| Formula | System | Theory | Remark | Result |
|---|---|---|---|---|
| low-density a-InGaZnO4 (ρ = 4.75 g/cm³) | O atom (bonded to 2 In and 1 Ga; to 2 In, 1 Ga and 1 Zn without the defect; 2.77 Å from the defect) at an O vacancy holding one H (charge -1; as H on metal; the missing O was bonded to 2 In, 1 Ga and 1 Zn; nearest metals In at 1.7 Å, Ga at 2.0 Å, In at 2.4 Å, Zn at 2.7 Å and Zn at 3.4 Å) | r2SCAN | not checked against measurements; a learned potential made the glass; it may ionize in a larger cell; metals trap two of the electrons, and in HSE06 such forms are almost never as stable as charge +1; without the cell's charged background, about 0.2 eV higher per unit of positive charge; with the core hole its sign may differ | O 1s binding energy shift in the initial-state approximation, relative to the O mean in the pristine film 0.43 eV; ΔE_B(O 1s, initial state) with respect to the same site in the defect-free cell -0.21 eV |
| In(CH3)3/Au(111) (clean surface) | not dissociated, surface concentration 0.86E14 cm-2 | rev-vdW-DF2 | the real surface's reconstruction is left out; at best metastable, as a reacted form is lower in r2SCAN+rVV10 | shortest bond length between an In atom of the adsorbate and an Au atom of the surface 3.06 angstrom |